Computed values

orthorhombic SiTeS [I212121, no. 24]
functional: DFT-PBEsol
remark: doubtful
mean high-frequency relative permittivity: 7.668
n∞ (orientational average): 2.769

tetragonal YMg6Sc [P4/mmm, no. 123]
functional: DFT (LDA)
remark: without LO-TO splitting
highest Γ-point phonon frequency: 250 cm^-1

tetragonal AlCu4Mg3 [P4/mmm, no. 123], on the lattice of Mg3Rh4Al
functional: optB86b-vdW
electronic DOS in a window of about ±0.2 eV centered on the Fermi energy: 0.267 states/eV per atom

monoclinic BiYSe2F2 [Pm, no. 6]
functional: HSE06+D3(BJ)
atomic volume: 19.5 Å3/atom

tetragonal InPt2Mg [I4/mmm, no. 139]
functional: AM05+SOC
electronic DOS in a window of about ±0.2 eV centered on the Fermi energy: 0.256 states/eV per atom
⟨vF⟩: 9.464 10⁵ m/s

monoclinic InSrClBr2 [P21/m, no. 11]
functional: DFT (r2SCAN)
mean high-frequency relative permittivity: 3.539
n∞ (orientational average): 1.881

trigonal BaGe2Te3 [P-3m1, no. 164]
functional: hybrid DFT (HSE06)
formation energy from the elements: -0.59 eV atom⁻¹

rhombohedral La6TeS12 [R-3, no. 148]
functional: hybrid DFT (HSE06)
atomic volume: 27.1 Å3/atom

triclinic ordered YAl0.5In0.5Br4 [P-1, no. 2]
functional: v2-sregTM
hole effective mass (harmonic mean over directions): 0.650 m_e

SnSe2 [I-42d], -4.5% uniaxial strain along [110]
functional: hybrid DFT (HSE06)
calculated smallest valence-to-conduction band gap at the same k-point: 2.236 eV
elastic strain energy: 2.237 meV/atom
tension-positive uniaxial stress: -0.487 GPa
experiment: SnSe2 (phase not stated): smallest direct gap = 1.97 eV (single crystal, 77 K, allowed direct transitions, n-type, optical absorption)

trigonal ordered La3CuSi0.5Ge0.5Se7 [P3, no. 143]
functional: TPSS
calculated band gap Eg: 1.58 eV

monoclinic Hf3N4 (trihafnium tetranitride) [C2/m, no. 12]
functional: DFT (r2SCAN)
lowest zone-centre optic mode frequency (negative when imaginary): 84.29 cm^-1
mean high-frequency relative permittivity: 8.543
n∞ (orientational average): 2.923

orthorhombic Cu2Si [Immm, no. 71]
functional: hybrid DFT (HSE06)
calculated band gap Eg: 0.00 eV

tetragonal CuLaY2 [P4mm, no. 99]
functional: DFT (r2SCAN)
formation energy from the elements: -0.05 eV atom⁻¹

Cu3Au-type Ir3V, at 6 GPa
functional: CHGNet 0.3.0 (machine-learned potential)
remark: without LO-TO splitting
highest Γ-point phonon frequency: 182 cm^-1

orthorhombic ordered Ga0.4Al0.6P0.6As0.4 [Imm2, no. 44]
functional: TM
atomic volume: 21.1 Å3/atom